Computed values

1. SiOCH model surface of methylated a-SiO2 (2.8 Si-CH3/nm², 1.4 OH/nm²), bis(dimethylamino)dimethylsilane adsorbed, in-plane cell area 1.45 nm²: transition-state theory on r²SCAN+rVV10 (remark: not checked against measurements; one patch of a glass that a learned potential made; the slab may have a lower form) Arrhenius activation energy of molecular desorption at 250 °C 0.82 eV, log10 A (s⁻¹), molecular desorption, 250 °C 18.3, common logarithm of k_des in s⁻¹ for the molecularly adsorbed species leaving intact at 150 °C 8.5, common logarithm of k_des in s⁻¹ for the molecularly adsorbed species leaving intact at 250 °C 10.4, common logarithm of k_des in s⁻¹ for the molecularly adsorbed species leaving intact at 350 °C 11.6, common logarithm of k_des in s⁻¹ for the molecularly adsorbed species leaving intact at 450 °C 12.5
2. a-Si3N4 surface bearing 4.3 NH2 groups and 4.3 NH groups per nm², MoO2Cl2 adsorbed on a full inhibitor layer of acetic acid (bound by AcOH + NH2* → C2H3O2* + NH3; 4.3 per nm²), in-plane cell area 1.16 nm²: transition-state theory on r²SCAN+rVV10 (remark: not checked against measurements; one patch of a glass that a learned potential made; the slab has a lower form; with estimated vibrations) Arrhenius activation energy of molecular desorption at 400 °C 1.01 eV, log10 A (s⁻¹), molecular desorption, 400 °C 17.2, common logarithm of k_des in s⁻¹ for the molecularly adsorbed species leaving intact at 250 °C 7.5, common logarithm of k_des in s⁻¹ for the molecularly adsorbed species leaving intact at 400 °C 9.7, common logarithm of k_des in s⁻¹ for the molecularly adsorbed species leaving intact at 550 °C 11.0